Calculated properties

crystal, space group, case, functional, remark, result
GdPt2Si2, "P4/nmm, No. 129", -, PBE+U, -, formation energy from the elements -1.07 eV atom⁻¹
ZrSn2S3Se3, -, "2D slab, lattice parameters set to TiSn2S3Se3 values", DFT-r2SCAN, -, calculated minimum vertical band gap 1.257 eV
NiVAs2, "Pmn2_1, No. 31", uniaxially strained by -1.6% along [100], DFT-PBEsol, -, atomic volume 14.2 Å3/atom
Ge3Si3N8, "P-6, No. 174", -, HSE06@PBE, -, calculated VBM–CBM gap 4.50 eV
Mo3S5Te, -, 2D slab, MS2, doubtful, electron affinity χ 5.01 eV
MgNiFe4O8, "R3m, No. 160", "ε_biax = -2.4% in the (0001) plane, all other strains zero", MACE-MPA-0 (machine-learned potential), not the ground state, E_strain 15.48 meV atom⁻¹; average in-plane stress (σxx + σyy)/2 (tensile > 0) -9.349 GPa
Zr5Al2C3, R-3m, +0.8% biaxial strain in the (11-20) plane, DFT-PBEsol, -, electronic DOS in a window of about ±0.2 eV centered on the Fermi energy 0.310 states/eV per atom; E_strain 1.978 meV atom⁻¹; average in-plane stress (σxx + σyy)/2 (tensile > 0) 2.403 GPa
VHfCN, "R3m, No. 160", "ε_biax = -1.5% in the (0001) plane, all other strains zero", DFT-PBEsol, -, electronic DOS in a window of about ±0.2 eV centered on the Fermi energy 0.405 states/eV per atom; average electron speed at the Fermi level 4.319 10⁵ m/s; E_strain 10.35 meV atom⁻¹; average in-plane stress (σxx + σyy)/2 (tensile > 0) -11.07 GPa
K4Ag2AsBi, "Amm2, No. 38", "ε_biax = +3% in the (001) plane, all other strains zero", DFT-PBEsol, -, E_strain 6.556 meV atom⁻¹; average in-plane stress (σxx + σyy)/2 (tensile > 0) 1.034 GPa
Ni4GeSi3, "Pm, No. 6", at a pressure of 16 GPa, DFT-PBEsol, -, calculated VBM–CBM gap 0.00 eV
InGa3N4, "Cm, No. 8", "biaxial ε∥ = +1.5%, (100) plane", DFT-PBEsol, -, E_strain 6.007 meV atom⁻¹; average in-plane stress (σxx + σyy)/2 (tensile > 0) 5.067 GPa
Ru2PS2Br, "P2_1, No. 4", "biaxial ε∥ = +0.75%, (001) plane", DFT (LDA), -, E_strain 2.131 meV atom⁻¹; average in-plane stress (σxx + σyy)/2 (tensile > 0) 2.872 GPa